Calculated properties

We ran r2SCAN+rVV10 on Mg substituting for Si at the coincidence interface of Si-terminated CoSi2(111) with two sheets of graphene (substituting for Si 0.8 Å from the interface plane, one solute atom per 1.10 nm², matched at 3:7 surface cells, rotated by 10.9°, graphene strained by 0.1% and 0.1%) (remark: not checked against measurements; an idealized interface, with no sites tried inside the graphene) and found that its segregation energy from a substitutional site in bulk CoSi2 (negative if bound) is -1.32 eV.
We ran r2SCAN on an O atom (bonded to 2 In and 2 Zn; 3.42 Å from the defect) at an O vacancy (charge +2; the missing O was bonded to 3 In and 1 Zn; nearest metals Zn at 1.3 Å, In at 2.3 Å, In at 2.4 Å, In at 2.9 Å and Zn at 3.2 Å) in a-InZnO (In:Zn = 5:1) (remark: not checked against measurements; a learned potential made the glass; includes a lasting rearrangement of the glass; without the cell's charged background, about 0.2 eV higher per unit of positive charge; with the core hole its sign may differ) and found that its initial-state O 1s binding-energy shift (relative to its element's mean in the defect-free film) is -0.20 eV and its initial-state O 1s binding-energy shift (relative to the same atom without the defect) is 0.05 eV.
When a neutral Ca atom on In's site in bare InN(10-10) surface (1.61 nm² slab cell) is calculated with RPBE//r2SCAN+rVV10 (remark: r2SCAN+rVV10 missed its lab check; may include the trapping of the dopant's carrier), the segregation energy from the sixth atomic layer to the top atomic layer (negative if favourable) is -1.25 eV, the segregation energy from the sixth atomic layer to the second atomic layer (negative if favourable) is -0.04 eV, the segregation energy from the sixth atomic layer to the third atomic layer (negative if favourable) is -0.19 eV and the segregation energy from the sixth atomic layer to the fourth atomic layer (negative if favourable) is -0.01 eV.
When the Pt_{Zr} defect in m-zirconia (spin state with total moment 2 μB for defect charge +2 and 1 μB for defect charge +1) is calculated with DD-r2SCAN + one-dimensional multiphonon theory with HSE06 coupling (remark: the same atoms are lower as another defect; the carrier changes its orbital on the way; the host also self-traps holes; from an extrapolated curve; other routes probably dominate; such values missed their lab check badly, and real capture can be far faster), the direct multiphonon capture cross-section at 300 K (hole capture at charge +1) is 3.7e-19 cm².
We ran LAK on r2SCAN geometries on an O atom (bonded to 3 Ga; 2.28 Å from the defect) at interstitial H (charge -1; as a hydroxyl; nearest metals Ga at 2.3 Å, Ga at 2.3 Å, Ga at 2.4 Å, Ga at 2.5 Å and Ga at 2.9 Å) in amorphous Ga2O3 (remark: such values missed their lab check; a learned potential made the glass; metals trap two of the electrons; includes a lasting rearrangement of the glass) and found that its quadrupole coupling C_Q of ¹⁷O is 6.15 MHz.
When a short-circuited MoSi2(110)/wurtzite Al0.86Sc0.14N(0001)/MoSi2(110) capacitor (8 cation planes thick, ordered alloy with zigzag chains of the rarer cation, tetragonal MoSi2 strained to fit the film, abrupt single-domain model) is calculated with HSE06 band edges on the r2SCAN+rVV10 line-up (remark: this method missed its lab check; the electrode is strained by up to 7.5%; an electrode reconstructed), the electron barrier (interface that the polarization points away from) is 2.13 eV, the electron barrier (interface that the polarization points toward) is 2.39 eV, the hole barrier (interface that the polarization points away from) is 2.80 eV and the hole barrier (interface that the polarization points toward) is 2.54 eV.
When the reaction Ti(CH3)2Cp2* → Ti(cyclo[CCHCHCHCH])(CH3)2(Cp)* + H* on Si-terminated C54-TiSi2(111) precovered with 8.8 Si per nm² (simulation cell of 1.82 nm² in the surface plane) is calculated with harmonic transition-state theory on optB88-vdW//rev-vdW-DF2 (remark: the same calculation in rev-vdW-DF2 missed its lab check on clean surfaces' barriers; a pose with a barely broken bond is lower; an adsorbed state may be short-lived; the search may have missed a lower arrangement of the layer; may be too fast, as any rise to the separated fragments isn't counted), the log10 of the forward rate constant in s⁻¹ (200 °C) is 3.2, the log10 of the forward rate constant in s⁻¹ (300 °C) is 4.7 and the log10 of the forward rate constant in s⁻¹ (400 °C) is 5.8.
We ran r2SCAN with semicore states on a Ga atom (bonded to 4 O at 1.82 to 1.89 Å) (the lower in coupling of 2 such) in In-Ga-Zn oxide (amorphous, 3:1:1 metal atomic ratio) (pristine, quenched model 8) (remark: such values missed their lab check; a learned potential made the glass) and found that its quadrupole coupling C_Q of ⁷¹Ga is -20.3 MHz.
We ran HSE06 on an Al vacancy near the interface of pseudomorphic Al0.25Ga0.75N on GaN(0001) (4.2 Å into the Al0.25Ga0.75N from interface 1, the Ga face, (0001), of GaN against Al0.25Ga0.75N, at a site bonded to 4 N, Fermi level at the VBM of GaN, against fcc Al) (remark: one site in one model; a broken-symmetry spin state; a hybrid's energy for a metal is a doubtful reference; not checked against measurements) and found that its formation energy (charge +1) is 8.97 eV.
When the aqueous-phase oxidation of In(OH)2(H2O)-SbH2 (a model cluster for InSb) with Br2 at the In-Sb bond (stepwise oxidative pathway, 1 M etchant, 3 added explicit waters) is calculated with LC-ωPBE-D3(BJ)/SMD//B3LYP-D4 (remark: this method missed its lab check; no saddle was found, so a constrained structure stands in for it; in ωB97M-V/SMD it lies below a neighboring minimum, so is no barrier from that side; includes the metal's uptake of water; the metal may hold too few waters), the Gibbs energy of the second transition state relative to the separated reactants (Sb-O forms, 25 °C) is -203.8 kJ/mol.
When the aqueous conversion of [Ca(SO4)(OH)(H2O)5]⁻ (distorted pentagonal bipyramidal, singlet, ligand bound by 1 sulfuryl O) to [Ca(SO4)(OH)(H2O)6]⁻ (dodecahedral, singlet, ligand bound by 1 sulfuryl O) (balanced by liquid water; ligand, in any protonation state: sulfate) is calculated with LC-ωPBE-D3(BJ)/SMD//B3LYP-D4 with no outer waters (remark: not checked against measurements), the standard Gibbs energy change at 25 °C is 12.5 kJ/mol.
We ran LAK on r2SCAN geometries on an O atom (bonded to 4 Zn at 1.92 to 2.17 Å) in amorphous In-Zn oxide (In:Zn = 1:5) (defect-free, quenched sample 4) (remark: such values missed their lab check; a learned potential made the glass) and found that its quadrupole coupling C_Q of ¹⁷O is 0.95 MHz.
When an In atom (bonded to 7 O; to 6 O without the defect; 3.98 Å from the defect) at interstitial H (charge -1; as H on metal; nearest metals In at 1.8 Å, Ga at 2.5 Å, Ga at 2.8 Å, Ga at 2.9 Å and Ga at 3.0 Å) in a-InGaO (In:Ga = 2:1) is calculated with HSE06 on r2SCAN geometries (remark: such values missed their lab check, which had only other elements; a learned potential made the glass; usually not the lowest form at this charge; includes a lasting rearrangement of the glass), the quadrupole coupling C_Q of ¹¹⁵In is 236 MHz.
We ran r2SCAN ΔSCF on r2SCAN+rVV10 geometries on a surface Ga atom (bonded to 3 As, and to O of the adsorbate; 0.5 Å below the adsorbate-free surface's top heavy atom) beside intact adsorbed H2O2 on bare GaAs(110) (coverage 0.74 per nm²) (remark: its lab check passed, but had no case like this; at best metastable, as a reacted form is lower) and found that its core-level Ga 2p3/2 binding-energy shift (relative to the substrate's own line) is 0.21 eV, its initial-state part of the Ga 2p3/2 shift (relative to the substrate's own line) is -0.13 eV and its final-state (screening) part of the Ga 2p3/2 shift (relative to the substrate's own line) is 0.34 eV.
We ran PBE0-D3(BJ)//ωB97X-D3(BJ) on the product complex of the gas-phase ligand exchange Cu(acac)2 + Al(C2H5)3 → Cu(C2H5)(acac) + Al(C2H5)2(acac) (doublet; acac: acetylacetonate) (remark: not checked against measurements) and found that its enthalpy at 298 K relative to the separated reactants is -145.2 kJ/mol.
When the product complex of the gas-phase protolysis Hf(N(CH3)2)4 + CH3OH → Hf(N(CH3)2)3(CH3O) + HN(CH3)2 (singlet) is calculated with r2SCAN-D4//ωB97X-D3(BJ) (remark: not checked against measurements), the enthalpy at 298 K relative to the separated reactants is -135.9 kJ/mol.
When adsorbed H2O2 on Me-amd-precovered (2.5 nm⁻²) Rh(111) (1.57 nm² cell, Me-amd: N,N'-dimethylacetamidinate) is calculated with RPBE//rev-vdW-DF2 (remark: the same calculation in rev-vdW-DF2 missed its lab check on clean surfaces), the adsorption energy (negative if bound) is -0.16 eV.
We ran r2SCAN+rVV10 on the etch step CH2F2(g) → CH2F (on 1 Ge) + F (on 1 Si) (CH2F2 breaking its C-F bond) on clean Si0.5Ge0.5(100)-p(2×2) with buckled dimers (periodic slab with a lateral area of 1.22 nm²) (remark: one random arrangement of the alloy) and found that its change in the cell's outward dipole (at the transition state, from the surface before the step) is 0.17 e Å, its Hirshfeld charge of the reacting Ge atom (at the transition state) is -0.06 e, its Hirshfeld charge of the reacting Si atom (at the transition state) is 0.11 e, its Hirshfeld charge of the reacting C atom (at the transition state) is 0.17 e, its Hirshfeld charge of the reacting F atom (at the transition state) is -0.09 e and its change in the cell's outward dipole (with the products adsorbed, from the surface before the step) is -0.11 e Å.
We ran ωB97M-V//ωB97X-D3(BJ) on the gas-phase ligand exchange Nb(N(CH3)2)5 + Al(CH3)3 → Nb(N(CH3)2)4(CH3) + Al(N(CH3)2)(CH3)2 (remark: not checked against measurements) and found that its reaction enthalpy at 298 K is -11.0 kJ/mol, its Gibbs energy of reaction at 100 °C and 1 bar is -19.1 kJ/mol, its Gibbs energy of reaction at 200 °C and 1 bar is -21.2 kJ/mol, its Gibbs energy of reaction at 300 °C and 1 bar is -23.2 kJ/mol and its Gibbs energy of reaction at 400 °C and 1 bar is -25.3 kJ/mol.
We ran PBEsol on the band of the N-C stretch of CH3 bonded to N (mixed with the C-C stretch of CH3 bonded to C; N-C stretch of CH2 bonded to C and N; 2 modes per cell) at the reacting site after the step N-H* + Hf(NEtMe)4 → N-Hf(NEtMe)3* + HNEtMe on Si(100)-(2×1) surface made up of H–Si–Si–NH2 dimers with all NH2 groups on one side of the row (lateral cell size 1.2 nm²) (remark: the product may have lower forms) and found that its harmonic wavenumber (intensity-weighted mean) is 990 cm-1.
When the (F_{i} + Mg_{Si}) complex in 4H-silicon carbide (at the h site of Si, total magnetic moment 1 μ_B for q = -2 and 0 μ_B for q = -3) is calculated with HISS (remark: one charge is never the lowest (negative U); the pair isn't bound at some charges; such values missed their lab check), the emission width at 0 K (hole capture at charge -3) is 0.46 eV.
We ran LAK on r2SCAN geometries on an O atom (bonded to 4 In at 2.12 to 2.20 Å) in amorphous form of In2O3 (pristine, quenched model 5) (remark: such values missed their lab check; a learned potential made the glass) and found that its quadrupole coupling C_Q of ¹⁷O is -2.25 MHz.
We ran binary-encounter-Bethe (BEB) theory on G0W0 levels//ωB97X-D3(BJ) on gaseous SbCl2(OSiMe3) (name: dichloro(trimethylsiloxo)antimony) (remark: this method missed its lab check) and found that its peak total electron-impact ionization cross section is 25.5 Å².
When gas-phase CH3CH2I activation by IrCl3 through oxidative addition to yield Ir(C2H5)Cl3I is calculated with r2SCAN-D4//ωB97X-D3(BJ) (remark: the same calculation in ωB97M-V missed its lab check on transition metals' reaction enthalpies; strong spin-orbit coupling is left out; the path may end in a higher isomer of the product), the reaction enthalpy at 298 K is -98.5 kJ/mol.